First-principles data

compound; symmetry; case; theory; remark; result; expt.
Cu₂SnSTeSe; P2₁, no. 4; -; r²SCAN; -; volume per atom 23.8 Å³ per atom; -
BaAuZn2; R3m; -; OFR2; -; volume per atom 24.6 Å³ per atom; -
Zr₃TiN₄O₂; Cm, no. 8; -; HSE06; -; volume per atom 13.0 Å³ per atom; -
scheelite ErVO₄; -; -; MS1; -; largest on-site spin moment 2.908 μB; -
Cu₂SiS₃; Cmc2₁, no. 36; (001) in-plane biaxial strain of -1%; HSE06; -; "unit-cell parameter a 10.90 angstrom; b-axis lattice constant 6.360 angstrom; cell parameter along the c axis 6.093 angstrom; volumetric mass density 3.951 g/cm3; average nearest-neighbor distance ⟨d_NN⟩ 2.168 angstrom; distance from silicon to the closest atom in its first coordination shell 2.083 angstrom"; "Cu2SiS3 (high-temperature form, Cmc21): a = 3.684, c = 6.004 Å (298 K, on the paper's own axes); unstrained Cu2SiS3 (high-temperature form, Cmc21): density 3.81 g/cm³"
cubic BP; -; uniaxially strained by +2% along [110], zero transverse strain; HSE06; -; calculated bandgap 1.85 eV; unstrained BP (zinc blende, F-43m): band gap 2.0 eV
ZrS₂; P6₃mc, no. 186; (0001) in-plane biaxial strain of -4.5%; HSE06+D3; -; wavenumber of the lowest-lying optical phonon at the Brillouin zone centre (negative if imaginary) 17.02 cm^-1; -
RuCo₂GeSi₂; P4mm, no. 99; -; LDA+SOC; -; "average DOS within approximately ±0.2 eV of the Fermi level 0.740 states/eV per atom; largest on-site spin moment 0.357 μB; maximum absolute site-resolved orbital moment m_orb 0.014 μB"; -
Pt₅ZnAl₂; Cmmm, no. 65; -; HSE06; -; calculated bandgap 0.00 eV; -
LiTaRuGe; F4̄3m, no. 216; at the lattice parameters of LiTaRuSi; HSE06; -; calculated E_g (direct) 2.283 eV; -
Ca2AuO2Br; R-3m; -; HSE06; -; "calculated E_g (direct) 4.072 eV; hole effective mass m_h* harmonically averaged over directions 0.839 mₑ; modulus of rigidity (Hill average) 24.16 GPa; E_VRH 63.89 GPa; elastic stiffness coefficient c11 99.44 GPa; elastic stiffness coefficient c12 47.11 GPa"; -
Au₃AsTe₄; I4̄2m, no. 121; (001)-plane biaxial strain: +2.25%, cell clamped out of plane; r²SCAN+D4; -; calculated bandgap 0.00 eV; -
Ru₂NiAl₃; P3̄m1, no. 164; (0001) in-plane biaxial strain of +1.5%; HSE06; -; wavenumber of the lowest-lying optical phonon at the Brillouin zone centre (negative if imaginary) 193.1 cm^-1; -
Ca₃Zr₂TiN₆; C2/m, no. 12; -; MACE-MPA-0 (machine-learned potential); without LO-TO splitting; ω_max(Γ) 601 cm^-1; -
ZnInF₅; C2/c, no. 15; -; HSE06; -; "unit-cell parameter a 8.754 angstrom; b-axis lattice constant 6.516 angstrom; cell parameter along the c axis 7.371 angstrom; volumetric mass density 4.771 g/cm3; average nearest-neighbor distance ⟨d_NN⟩ 2.024 angstrom; conventional-cell β 114.3 degrees"; -
BaSrMg; F-43m; -; AM05; -; volume per atom 50.5 Å³ per atom; -
CaZnHg₄Se₄Te₂; Cm, no. 8; under 4 GPa; r²SCAN; without LO-TO splitting; ω_max(Γ) 248 cm^-1; -
CaPbSe₂; R3̄m, no. 166; -; r²SCAN; -; hole effective mass m_h* harmonically averaged over directions 0.305 mₑ; -
Ni2In; Fd-3m; -; r²SCAN; -; average DOS within approximately ±0.2 eV of the Fermi level 1.191 states/eV per atom; -
Al₄As₂PSb; I4̄, no. 82; at the lattice parameters of Ga₄As₂PSb; PBEsol; -; calculated E_g (direct) 1.000 eV; -
Ga₄N₃P; Pm, no. 6; at the lattice parameters of Al₄N₃P; r²SCAN0; -; calculated E_g (direct) 1.630 eV; -
alpha-VIr; Cmmm, no. 65; uniaxial [010] strain of -1.2%; r²SCAN; without LO-TO splitting; ω_max(Γ) 344 cm^-1; -
Ca₂C₃; Pnnm, no. 58; -; PBEsol; -; m_e* 0.70 mₑ; -
TiReSeTe₃; P3m1, no. 156; -; rVV10; doubtful; magnetic moment per atom 0.03 μB/atom; -